r2SCAN gives B1 Ba1 S4 Sc1 [No. 11] an electron effective mass along the b axis of 0.87 m_e, an effective electron mass at 2° to the [10−1] direction of 1.3 m_e and an effective electron mass at 17° to the [101] direction of 2.0 m_e. r2SCAN gives Ba6 Na2 Nb2 O17 P2 [No. 164] an effective mass of electrons in the (001) plane of 1.5 m_e. r2SCAN+U gives Sr2MnPdO6 [R-3m] an effective mass of electrons in the (001) plane of 2.7 m_e and an electron effective mass m_e* along the c direction of 6.8 m_e. r2SCAN+rVV10 gives Cs1 P1 S6 Ta1 [No. 14] an electron effective mass along the b axis of 7.2 m_e, an electron effective mass at 24° from the a axis of 9.4 m_e and an effective electron mass at 5° to the [101] direction of 27 m_e. r2SCAN+rVV10 predicts that Ba1 Eu1 I4 [No. 15] has an effective electron mass at 2° to the c direction of 1.4 m_e, an electron effective mass along the b axis of 2.8 m_e and an electron effective mass m* along a direction tilted 2° from the reciprocal axis a* of 3.0 m_e. r2SCAN+rVV10 predicts that LiTl2NpSe4 [P2/m] has an effective electron mass at 19° to the [10−1] direction of 0.80 m_e, an electron effective mass along the b axis of 1.3 m_e and an effective electron mass at 10° to the [101] direction of 4.1 m_e. r2SCAN+U+rVV10 predicts that KLiFeCl5 [C2/c] has an effective electron mass at 5° to the c direction of 44 m_e. r2SCAN+rVV10 predicts that Na3 Pu2 Sb1 Se6 [No. 12] has an electron effective mass along a of 5.4 m_e and an electron effective mass along the b axis of 9.5 m_e. r2SCAN+rVV10 gives Gd1 S4 Si1 Tl1 [No. 4] an effective mass of electrons along the ab-plane normal of 18 m_e, an electron effective mass along a of 26 m_e and an electron effective mass along the b axis of 27 m_e. r2SCAN+U gives Na3Cr3MoO8 [C2/m] an electron effective mass along the b axis of 0.88 m_e and an electron effective mass m_e* along the c direction of 7.2 m_e. r2SCAN+rVV10 gives Cs2 Se1 Te2 V1 [No. 12] an electron effective mass m* along a direction tilted 25° from the reciprocal axis a* of 1.7 m_e, an effective electron mass at 25° to the c direction of 4.3 m_e and an electron effective mass along the b axis of 8.4 m_e. r2SCAN+rVV10 predicts that Rb2 Te3 [No. 62] has an electron effective mass along a of 0.17 m_e, an electron effective mass m_e* along the c direction of 0.42 m_e and an electron effective mass along the b axis of 14 m_e. r2SCAN+rVV10 predicts that Ba4 Se6 Zr1 [No. 167] has an effective mass of electrons in the (001) plane of 12 m_e and an electron effective mass m_e* along the c direction of 0.58 m_e. r2SCAN predicts that K3IrO3 [P63/mmc] has an effective mass of electrons in the (001) plane of 17 m_e and an electron effective mass m_e* along the c direction of 3.3 m_e. r2SCAN gives ZnWO4 [P21/c] an electron effective mass m_e* along the c direction of 0.31 m_e, an electron effective mass along the b axis of 0.49 m_e and an electron effective mass perpendicular to the bc plane of 6.2 m_e. r2SCAN+rVV10 predicts that F6 Ga1 In1 Sn1 [No. 156] has an effective mass of electrons in the (001) plane of 0.65 m_e and an electron effective mass m_e* along the c direction of 0.82 m_e.